Computed values

Task: estimate the DFT-HSE06 result for an interstitial N2 molecule in amorphous In-Ga-Zn oxide (In:Ga:Zn = 4:1:1) (Fermi level at the conduction band minimum, against N2 gas) (remark: a learned potential made the glass; not checked against measurements; without dispersion).
Answer: std. dev. of E_form over sites bordering voids at charge 0 0.34 eV

Task: estimate the DFT-HSE06 result for one added water molecule (whole or as two hydroxyls) in amorphous In-Ga oxide (In:Ga = 3:1) (Fermi level at the conduction band minimum, against water vapour) (remark: a learned potential made the glass; not checked against measurements, and a related check on crystals missed; without dispersion).
Answer: standard deviation over sites beside voids of the formation energy (charge 0, as two hydroxyls) 0.32 eV and standard deviation over sites beside voids of the formation energy (charge 0, as a whole molecule) 0.26 eV

Task: estimate the HISS result for molecular N₂ trapped interstitially in an amorphous In/Ga/Zn oxide, In:Ga:Zn = 3:2:1 (Fermi level at the conduction band minimum, against N2 gas) (remark: a learned potential made the glass; not checked against measurements; without dispersion).
Answer: std. dev. of E_form over sites bordering voids at charge 0 0.48 eV

Q: What does HISS give for the H2O/2OH defect from one additional water molecule in amorphous In-Ga-Zn-O (cation composition 3:1:2) (Fermi level at the conduction band minimum, against water vapour) (remark: a learned potential made the glass; not checked against measurements, and a related check on crystals missed; without dispersion)?
A: The standard deviation over sites beside voids of the formation energy (charge 0, as two hydroxyls) is 0.58 eV and the standard deviation over sites beside voids of the formation energy (charge 0, as a whole molecule) is 0.22 eV.

Q: What does HISS give for molecular O₂ at an interstitial site in a-InGaZnO₄ (Fermi level at the conduction band minimum, against O2 gas) (remark: a learned potential made the glass; not checked against measurements, and a related check on crystals missed; without dispersion)?
A: The std. dev. of E_form over sites bordering voids at charge 0 is 0.45 eV, the std. dev. of E_form over sites bordering voids at charge -1 is 0.27 eV and the std. dev. of E_form over sites bordering voids at charge -2 is 0.24 eV.

Task: estimate the DFT-r2SCAN result for one added water molecule (whole or as two hydroxyls) in amorphous In-Ga-Zn oxide (In:Ga:Zn = 4:2:3) (Fermi level at the conduction band minimum, against water vapour) (remark: a learned potential made the glass; not checked against measurements, and a related check on crystals missed; without dispersion).
Answer: standard deviation over sites beside voids of the formation energy (charge 0, as two hydroxyls) 0.34 eV and standard deviation over sites beside voids of the formation energy (charge 0, as a whole molecule) 0.24 eV

Q: What does DFT-HSE06 give for one added water molecule (whole or as two hydroxyls) in amorphous In-Ga-Zn oxide (In:Ga:Zn = 3:1:1) (Fermi level at the conduction band minimum, against water vapour) (remark: a learned potential made the glass; not checked against measurements, and a related check on crystals missed; without dispersion)?
A: The standard deviation over sites beside voids of the formation energy (charge 0, as two hydroxyls) is 0.25 eV and the standard deviation over sites beside voids of the formation energy (charge 0, as a whole molecule) is 0.28 eV.

Task: estimate the HISS result for H₂ as a molecular interstitial in an amorphous oxide with cation composition In:Zn = 2:1 (Fermi level at the conduction band minimum, against H2 gas) (remark: a learned potential made the glass; not checked against measurements).
Answer: standard deviation over sites beside voids of the formation energy (charge 0, where H2 splits as it settles) 0.20 eV and site-to-site standard deviation of the formation energy E_f of undissociated H₂ beside voids (charge 0) 0.07 eV

Task: estimate the DD-PBE0 result for molecular O₂ trapped interstitially in an amorphous In/Ga/Zn oxide, In:Ga:Zn = 1:1:4 (Fermi level at the conduction band minimum, against O2 gas) (remark: a learned potential made the glass; not checked against measurements, and a related check on crystals missed; without dispersion).
Answer: std. dev. of E_form over sites bordering voids at charge 0 0.31 eV, std. dev. of E_form over sites bordering voids at charge -1 0.34 eV and std. dev. of E_form over sites bordering voids at charge -2 0.21 eV